(101) Na3TcO5 surface in P4/nmm | r²SCAN+rVV10 | semilocal ionization energy: 5.41 eV | electron affinity χ from a semilocal functional: 3.57 eV
Be-ZIF (2-Br, 4-H, 5-H) | PBE-D3 | bulk modulus: 15.9 GPa | static permittivity: 2.33 | ρ: 1.54 g/cm3